[r2SCAN+U] KTlPuCl6 in Cc: modulus of the Pu atomic spin moment with SO coupling = 3.68 Bohr magnetons, net μ_spin (SOC) = 3.86 μB per formula unit
[r2SCAN] Tl3Zn2PdF9 in P-3m1: modulus of the Pd atomic spin moment with SO coupling = 1.40 Bohr magnetons
[r2SCAN+U+rVV10] TlCrGe2Cl8 in P-3: modulus of the Cr atomic spin moment with SO coupling = 2.71 Bohr magnetons, net μ_spin (SOC) = 3.00 μB per formula unit
[r2SCAN] Ti6Mn5Au in Immm: modulus of the Ti atomic spin moment with SO coupling = 0.93 Bohr magnetons, net μ_spin (SOC) = 6.07 μB per formula unit
[r2SCAN+U] Ba3MnSb2O6 in P-3m1: modulus of the Mn atomic spin moment with SO coupling = 4.19 Bohr magnetons
[r2SCAN+U] NaCu2UBr8 in P-1: modulus of the Cu atomic spin moment with SO coupling = 0.32 Bohr magnetons, modulus of the U atomic spin moment with SO coupling = 1.81 Bohr magnetons
[r2SCAN] WFe4Zn in F-43m: modulus of the W atomic spin moment with SO coupling = 0.93 Bohr magnetons, modulus of the Fe atomic spin moment with SO coupling = 2.32 Bohr magnetons, net μ_spin (SOC) = 7.75 μB per formula unit
[r2SCAN+U] NaNpO2(AsO4) in P-1: modulus of the Np atomic spin moment with SO coupling = 0.74 Bohr magnetons, net μ_spin (SOC) = 0.93 μB per formula unit
[r2SCAN+rVV10] KAg2PuCl6 in R-3: modulus of the Pu atomic spin moment with SO coupling = 4.54 Bohr magnetons, net μ_spin (SOC) = 4.85 μB per formula unit
[r2SCAN] HfTi2AuN in P4/mmm: modulus of the Ti atomic spin moment with SO coupling = 0.39 Bohr magnetons
[r2SCAN] Hf2Co2Sn in P4/mbm: modulus of the Co atomic spin moment with SO coupling = 1.39 Bohr magnetons
[r2SCAN+rVV10] TlCoUSe3 in Cmcm: modulus of the Co atomic spin moment with SO coupling = 1.87 Bohr magnetons, modulus of the U atomic spin moment with SO coupling = 1.87 Bohr magnetons
[r2SCAN] Rh2VSn in I4/mmm: modulus of the V atomic spin moment with SO coupling = 1.80 Bohr magnetons
[r2SCAN] Ir2CrAl in P4/mmm: modulus of the Cr atomic spin moment with SO coupling = 2.49 Bohr magnetons
[r2SCAN+rVV10] TlMgNpCl6 in P-31c: modulus of the Np atomic spin moment with SO coupling = 3.55 Bohr magnetons
[r2SCAN] CrNi2Pt3 in Cmmm: modulus of the Ni atomic spin moment with SO coupling = 0.86 Bohr magnetons, modulus of the Pt atomic spin moment with SO coupling = 0.13 Bohr magnetons, net μ_spin (SOC) = 1.49 μB per formula unit
[r2SCAN+rVV10] Cs2LaPuSe4 in P2/m: modulus of the Pu atomic spin moment with SO coupling = 4.66 Bohr magnetons, net μ_spin (SOC) = 4.85 μB per formula unit
[r2SCAN] cubic double perovskite Ba2ScOsO6: modulus of the Os atomic spin moment with SO coupling = 1.26 Bohr magnetons
[r2SCAN] FePd9Bi2 in P4/mmm: modulus of the Fe atomic spin moment with SO coupling = 3.63 Bohr magnetons, net μ_spin (SOC) = 4.39 μB per formula unit
[r2SCAN+U] CoSn2V3(PO4)6 in P1: modulus of the Co atomic spin moment with SO coupling = 2.60 Bohr magnetons, modulus of the V atomic spin moment with SO coupling = 0.81 Bohr magnetons, net μ_spin (SOC) = 6.00 μB per formula unit
[r2SCAN] MnCuSb in F-43m: modulus of the Mn atomic spin moment with SO coupling = 4.20 Bohr magnetons
[r2SCAN] NbVSn in I4mm: modulus of the Nb atomic spin moment with SO coupling = 0.29 Bohr magnetons, modulus of the V atomic spin moment with SO coupling = 0.65 Bohr magnetons, net μ_spin (SOC) = 0.26 μB per formula unit
[r2SCAN+rVV10] RbGdTeSe in R3m: modulus of the Gd atomic spin moment with SO coupling = 6.98 Bohr magnetons
[r2SCAN] EuIr2GeSi in I4mm: modulus of the Eu atomic spin moment with SO coupling = 6.68 Bohr magnetons, net μ_spin (SOC) = 6.87 μB per formula unit